DFT results

formula & symmetry & theory & enthalpy of formation [eV per atom] \\
\hline
BaTiN2 & P4/nmm & GAM & -0.78 \\